the gas-phase dissociative ionization e⁻ + ScH(NHMe)2 → Sc(NHMe)2 + H⁺ + 2 e⁻ was studied in CCSD(T)//ωB97X-D3(BJ) (remark: not checked against measurements), where its thermochemical onset at 0 K equals 16.79 eV.

the gas-phase dissociative ionization e⁻ + SiF4(NMe3) → SiF3(NMe3)⁺ + F + 2 e⁻ was studied in r²SCAN-D4//ωB97X-D3(BJ) (remark: not checked against measurements), where its thermochemical onset at 0 K equals 11.63 eV.

Within r²SCAN-D4//ωB97X-D3(BJ), the appearance of F⁺ from gaseous BFI₂ under electron impact (co-products: BI₂ + 2 e⁻) (remark: not checked against measurements) is found to have a thermochemical onset at 0 K of 24.25 eV.

the gas-phase dissociative electron attachment e⁻ + AlH2(iPr) → AlH(iPr)⁻ + H was studied in r²SCAN-D4//ωB97X-D3(BJ) (remark: not checked against measurements), where its thermochemical onset at 0 K equals 2.49 eV.